First-principles data

InS [Pnnm] (-3% uniaxial strain along [100]) was studied in GGA-PBEsol (remark: doubtful: it relaxed to a cell whose proportions differ from the given one's by over 8%), where its hole mass (harmonic mean over directions) equals 0.278 m_e, its energy relative to the unstrained cell equals 1.221 meV/atom and its uniaxial stress, positive in tension equals -0.479 GPa.
AuSb$_3$O$_6$ [P2/m] (at 5 GPa) was studied in WC (remark: doubtful), where its hole mass (harmonic mean over directions) equals 2.656 m_e.
Within LDA (VWN), hcp argon [P6$_3$/mmc] (remark: doubtful) is found to have a hole mass (harmonic mean over directions) of 3.565 m_e.
n = 3 Ruddlesden–Popper Ti$_3$Sr$_4$O$_{10}$ (at 12 GPa) was studied in GGA-PBEsol, where its hole mass (harmonic mean over directions) equals 1.400 m_e.
Within r²SCAN, dialuminium titanium pentaoxide [Pnnm] (+2% biaxial strain in the (010) plane) (remark: doubtful) is found to have a hole mass (harmonic mean over directions) of 3.566 m_e.
Within GGA-PBEsol, Cd$_6$S$_5$Se [R3m] is found to have a hole mass (harmonic mean over directions) of 0.320 m_e.
NbAg$_2$LiSe$_4$ [P$\bar{4}$2m] was studied in MS-B86bl (remark: doubtful), where its hole mass (harmonic mean over directions) equals 0.711 m_e.
C$_{18}$H$_{14}$N$_2$S$_4$ [P2$_1$/c] (+1% biaxial strain in the (100) plane) was studied in HSE06+D3(BJ) (remark: doubtful), where its hole mass (harmonic mean over directions) equals 5.245 m_e.
Within r²SCAN, LaNaK$_2$F$_6$ [I4/m] (+1.5% biaxial strain in the (001) plane, other dimensions held) (remark: doubtful) is found to have a hole mass (harmonic mean over directions) of 4.330 m_e.
CdBaPCl [R3m] was studied in GGA-PBEsol, where its hole mass (harmonic mean over directions) equals 0.331 m_e, its elastic constant C11 equals 72.09 GPa, its elastic constant C12 equals 21.07 GPa, its elastic constant C13 equals 8.17 GPa and its elastic constant C33 equals 15.47 GPa.
Si$_2$H$_7$NS [Cc] (+1.5% biaxial strain in the (001) plane) was studied in r2SCAN+rVV10 (remark: doubtful), where its hole mass (harmonic mean over directions) equals 1.854 m_e.
Within mBJ, YNaSSe [R3m] is found to have a hole mass (harmonic mean over directions) of 0.733 m_e and a median energy of the optical transitions of 6.468 eV.
Within rSCAN, hexagonal triberyllium dinitride is found to have a hole mass (harmonic mean over directions) of 0.787 m_e.
PbMg3SeTe3 [Pmm2] was studied in HLE17, where its hole mass (harmonic mean over directions) equals 0.975 m_e.
Within GGA-PBEsol, pyrite-type tin(IV) oxide [Pa$\bar{3}$] (+3.38% shear strain between [110] and [001]) (remark: doubtful) is found to have a hole mass (harmonic mean over directions) of 2.333 m_e.
Within GGA-PBEsol, CsNaZnS2 [C2/c] (+3% uniaxial strain along [100]) is found to have a hole mass (harmonic mean over directions) of 0.800 m_e, an energy relative to the unstrained cell of 0.872 meV/atom and a uniaxial stress, positive in tension of 0.419 GPa.